Hg-doped InP (F-43m, 6.25% of In sites substituted, 1.2×10²¹ cm⁻³), periodic array of neutral dopants, at the undoped r2SCAN+rVV10 lattice, no spin-orbit coupling
functional: r2SCAN meta-GGA
remark: not checked against measurements
Fermi level below the valence band edge (undoped host with as many holes in jellium): 0.271 eV

ZnSe (F-43m) with Na on 6.25% of the Zn sites (1.4×10²¹ cm⁻³), periodic array of neutral dopants, at the undoped r2SCAN lattice, no spin-orbit coupling
functional: HSE06 on r2SCAN geometries
remark: not checked against measurements
Fermi level below the valence band edge (undoped host with as many holes in rigid bands): 0.231 eV
density of states at the Fermi level (undoped host with as many holes in rigid bands): 9.2e+21 per eV per cm³

crystalline GaAlAs₂ (P-4m2) with 3.4×10²⁰ cm⁻³ of Cd impurities at 3.12% Al-site occupancy, ordered alloy, periodic array of neutral dopants, at the undoped r2SCAN lattice, no spin-orbit coupling
functional: TASK on r2SCAN geometries
remark: not checked against measurements
Fermi level below the valence band edge: 0.112 eV
Fermi level below the conduction band edge: 2.019 eV

crystalline InAlP₂ (P-4m2) with 6.8×10²⁰ cm⁻³ of Be impurities at 6.25% Al-site occupancy, ordered alloy, periodic array of neutral dopants, at the undoped r2SCAN lattice, no spin-orbit coupling
functional: r2SCAN meta-GGA
remark: not checked against measurements
Fermi level below the valence band edge (undoped host with as many holes in jellium): 0.211 eV

2H-stacked MoS₂ (P63/mmc) in which nitrogen substitutes for 1.56% of the sulfur atoms (impurity density 5.8×10²⁰ cm⁻³), bulk layered crystal, periodic array of neutral dopants, at the undoped r2SCAN+rVV10 lattice, no spin-orbit coupling
functional: TASK on r2SCAN+rVV10 geometries
remark: not checked against measurements
Fermi level below the valence band edge (undoped host with as many holes in jellium): 0.334 eV

InAlP2 (P-4m2) with Cd on 3.12% of the In sites (3.4×10²⁰ cm⁻³), ordered alloy, periodic array of neutral dopants, at the undoped r2SCAN lattice, no spin-orbit coupling
functional: TASK on r2SCAN geometries
remark: not checked against measurements
Fermi level below the valence band edge (undoped host with as many holes in rigid bands): 0.155 eV
density of states at the Fermi level (undoped host with as many holes in rigid bands): 4.1e+21 per eV per cm³

AlSb (F-43m) with C on 3.12% of the Sb sites (5.4×10²⁰ cm⁻³), periodic array of neutral dopants, at the undoped r2SCAN+rVV10 lattice, no spin-orbit coupling
functional: TASK on r2SCAN geometries
remark: not checked against measurements
Fermi level below the valence band edge: 0.148 eV
Fermi level below the conduction band edge: 2.178 eV

carbon-doped GaSb (F-43m) with a dopant concentration of 5.5×10²⁰ atoms/cm³ (3.12% of the antimony replaced), periodic array of neutral dopants, at the undoped r2SCAN+rVV10 lattice, no spin-orbit coupling
functional: r2SCAN meta-GGA
remark: not checked against measurements
Fermi level below the valence band edge (undoped host with as many holes in jellium): 0.253 eV

germanium-doped InSb (F-43m) with a dopant concentration of 9.0×10²⁰ atoms/cm³ (6.25% of the antimony replaced), periodic array of neutral dopants, at the undoped r2SCAN+rVV10 lattice, no spin-orbit coupling
functional: LAK on r2SCAN geometries
remark: not checked against measurements
Fermi level below the valence band edge: 0.296 eV
Fermi level below the conduction band edge: 0.579 eV

GaAs (F-43m) with Sn on 6.25% of the As sites (1.4×10²¹ cm⁻³), periodic array of neutral dopants, at the undoped r2SCAN lattice, no spin-orbit coupling
functional: LAK on r2SCAN geometries
remark: not checked against measurements
Fermi level below the valence band edge (undoped host with as many holes in rigid bands): 0.342 eV
density of states at the Fermi level (undoped host with as many holes in rigid bands): 6.5e+21 per eV per cm³

zinc-doped AlP (F-43m) with a dopant concentration of 7.6×10²⁰ atoms/cm³ (3.12% of the aluminum replaced), periodic array of neutral dopants, at the undoped r2SCAN lattice, no spin-orbit coupling
functional: r2SCAN meta-GGA
remark: not checked against measurements
Fermi level below the valence band edge: 0.115 eV
Fermi level below the conduction band edge: 1.994 eV

AlSb (F-43m) with Be on 6.25% of the Al sites (1.1×10²¹ cm⁻³), periodic array of neutral dopants, at the undoped r2SCAN+rVV10 lattice, no spin-orbit coupling
functional: r2SCAN meta-GGA
remark: not checked against measurements
Fermi level below the valence band edge (undoped host with as many holes in rigid bands): 0.272 eV
density of states at the Fermi level (undoped host with as many holes in rigid bands): 6.2e+21 per eV per cm³